PBE0 predicts that ordered Cd$_{0.5}$Zn$_{0.5}$Te (P$\bar{4}$m2, No. 115) has a calculated band gap of 2.38 eV.

WC gives Ta$_{3}$W$_{4}$Ag (Pm, No. 6) (P = 15 GPa) a density of states within about 0.2 eV of the Fermi level of 0.676 states/eV per atom.

PBEsol predicts that NaLaScNbO$_{6}$ (C2/m, No. 12) has a volume of 12.6 Å³ per atom.

r2SCAN predicts that ordered Zn$_{0.5}$Cd$_{0.5}$Ga$_{2}$O$_{4}$ (F$\bar{4}$3m, No. 216) has a mean electron mass of 0.24 electron masses.